Q: What does PET-OMAD-S (machine-learned potential) give for cubic InRhLi2 in F-43m, no. 216?
A: The volume is 15 Å³ per atom.